Calculated properties

| crystal | space group | case | theory | remark | result |
|---|---|---|---|---|---|
| ordered Ba0.5Sr0.5Al1.5Ga0.5O4 | P3 | - | r²SCAN+D4 | - | relative permittivity ε_r (electronic contribution, averaged over directions) 3.004; mean long-wavelength refractive index 1.733; birefringence (n_e − n_o) -0.035 |
| Cs2TaOBrF4 | I4mm | - | r2SCAN meta-GGA | - | relative permittivity ε_r (electronic contribution, averaged over directions) 2.292; mean long-wavelength refractive index 1.514; birefringence (n_e − n_o) 0.024 |
| rock-salt barium polonide | - | - | DFT (PBEsol) | doubtful | relative permittivity ε_r (electronic contribution, averaged over directions) 7.149; mean long-wavelength refractive index 2.674 |
| potassium thiogallate | I4/mcm | - | DFT (PBEsol) | - | relative permittivity ε_r (electronic contribution, averaged over directions) 4.872; mean long-wavelength refractive index 2.207; birefringence (n_e − n_o) 0.294 |
| LuZnPO | R-3m | - | DFT (PBEsol) | doubtful | relative permittivity ε_r (electronic contribution, averaged over directions) 8.849; mean long-wavelength refractive index 2.975 |
| ordered MgTe0.5S0.5 | Pm | - | DFT (PBEsol) | - | relative permittivity ε_r (electronic contribution, averaged over directions) 5.077; mean long-wavelength refractive index 2.253 |
| Na2AgAsSe4 | I-4 | on the lattice of Na2AgAsS4 | DFT (PBEsol) | doubtful | relative permittivity ε_r (electronic contribution, averaged over directions) 10.75; mean long-wavelength refractive index 3.279 |
| Cs2SeF2Br4 | I4/mmm | - | r²SCAN+D3(BJ)-ATM | - | relative permittivity ε_r (electronic contribution, averaged over directions) 3.414; mean long-wavelength refractive index 1.848; birefringence (n_e − n_o) -0.356 |
| Cs2GaCl5 | I4mm | on the lattice of Cs2InCl5 | HLE16 | - | relative permittivity ε_r (electronic contribution, averaged over directions) 2.094; mean long-wavelength refractive index 1.447; birefringence (n_e − n_o) -0.033 |
| Rb5NaO2Te | P4/mmm | - | DFT (PBEsol) | doubtful | relative permittivity ε_r (electronic contribution, averaged over directions) 3.824; mean long-wavelength refractive index 1.956 |
| Ag2VAsO6 | P-1 | - | DFT (PBEsol) | doubtful | relative permittivity ε_r (electronic contribution, averaged over directions) 5.643; mean long-wavelength refractive index 2.375 |
| Na3Ir3SeS5 | Cm | - | DFT (PBEsol) | doubtful | relative permittivity ε_r (electronic contribution, averaged over directions) 10.48; mean long-wavelength refractive index 3.237 |
| K3Y2LuTe6 | C2/m | - | DFT (PBEsol) | - | relative permittivity ε_r (electronic contribution, averaged over directions) 6.944; mean long-wavelength refractive index 2.635 |
| Sc3InYN5 | R3m | - | DFT (PBEsol) | doubtful | relative permittivity ε_r (electronic contribution, averaged over directions) 10.67; Tr(κ_L)/3 at room temperature 9.817 W/m-K; basal-plane (⊥ c) lattice thermal conductivity at room temperature 11.20 W/m-K; c-axis component of the lattice thermal conductivity tensor at room temperature 7.050 W/m-K; lattice thermal conductivity (κ_xx + κ_yy + κ_zz)/3 at room temperature with one isotope per element 9.822 W/m-K; mean long-wavelength refractive index 3.266 |
| K2H2IBr3 | P3m1 | - | DFT (PBEsol) | - | relative permittivity ε_r (electronic contribution, averaged over directions) 2.516; mean long-wavelength refractive index 1.586; birefringence (n_e − n_o) 0.290 |
| Cu8SeO3 | F-43m | - | DFT (PBEsol) | doubtful | relative permittivity ε_r (electronic contribution, averaged over directions) 9.451; mean long-wavelength refractive index 3.074 |
| CsRbLiAlH6 | P3m1 | - | DFT-LDA | - | relative permittivity ε_r (electronic contribution, averaged over directions) 3.443; mean long-wavelength refractive index 1.855; birefringence (n_e − n_o) 0.029 |
| KIn3F4 | Pm | - | r2SCAN meta-GGA | - | relative permittivity ε_r (electronic contribution, averaged over directions) 5.049; mean long-wavelength refractive index 2.247 |
| ZnHOF | Cm | - | r2SCAN meta-GGA | - | relative permittivity ε_r (electronic contribution, averaged over directions) 2.576; mean long-wavelength refractive index 1.605 |
| CdSiBr6 | R-3 | - | DFT (PBEsol) | doubtful | relative permittivity ε_r (electronic contribution, averaged over directions) 5.557; mean long-wavelength refractive index 2.357 |
| K3ClBr2 | P-3m1 | - | DFT-LDA | - | relative permittivity ε_r (electronic contribution, averaged over directions) 2.555; mean long-wavelength refractive index 1.598; birefringence (n_e − n_o) -0.002 |
| CsRbAuBi | Ama2 | on the lattice of CsKAuBi | DFT (PBEsol) | doubtful | relative permittivity ε_r (electronic contribution, averaged over directions) 8.537; mean long-wavelength refractive index 2.922 |
| Sr4YSc7O16 | Pm | - | DFT (PBEsol) | - | relative permittivity ε_r (electronic contribution, averaged over directions) 4.542; mean long-wavelength refractive index 2.131 |
| CsLaZnTe3 | Cmcm | - | r2SCAN meta-GGA | - | relative permittivity ε_r (electronic contribution, averaged over directions) 5.630; mean long-wavelength refractive index 2.373 |
| La2Se2HF | P-6m2 | - | DFT (PBEsol) | - | relative permittivity ε_r (electronic contribution, averaged over directions) 7.424; mean long-wavelength refractive index 2.725; birefringence (n_e − n_o) 0.022 |
| In2SeBrCl3 | Fmm2 | - | DFT (PBEsol) | doubtful | relative permittivity ε_r (electronic contribution, averaged over directions) 5.243; mean long-wavelength refractive index 2.290 |
| Cs2NaTaTe4 | I-42m | - | r2SCAN meta-GGA | - | relative permittivity ε_r (electronic contribution, averaged over directions) 4.698; mean long-wavelength refractive index 2.167 |
| ordered K2PbSTe0.5Se0.5 | Pm | - | r2SCAN meta-GGA | - | relative permittivity ε_r (electronic contribution, averaged over directions) 4.721; mean long-wavelength refractive index 2.173 |
| AgAuAl2O4 | P-3m1 | 2 + 2 superlattice | DFT (PBEsol) | - | relative permittivity ε_r (electronic contribution, averaged over directions) 7.343; Tr(κ_L)/3 at room temperature 36.09 W/m-K; basal-plane (⊥ c) lattice thermal conductivity at room temperature 42.33 W/m-K; c-axis component of the lattice thermal conductivity tensor at room temperature 23.59 W/m-K; lattice thermal conductivity (κ_xx + κ_yy + κ_zz)/3 at room temperature with one isotope per element 36.29 W/m-K; mean long-wavelength refractive index 2.710 |
| Fr2KYI6 | Fm-3m | - | DFT (PBEsol) | - | relative permittivity ε_r (electronic contribution, averaged over directions) 3.462; mean long-wavelength refractive index 1.861; birefringence (n_e − n_o) 0.000 |
| K2Ba2BiSb | P-4m2 | -2.25% biaxial strain in the (100) plane, other dimensions held | DFT (PBEsol) | doubtful | relative permittivity ε_r (electronic contribution, averaged over directions) 6.562; mean long-wavelength refractive index 2.562 |
| BaAgO4 | P-1 | - | DFT (PBEsol) | doubtful: it relaxed to a cell whose proportions differ from the given one's by over 8% | relative permittivity ε_r (electronic contribution, averaged over directions) 6.749; mean long-wavelength refractive index 2.598 |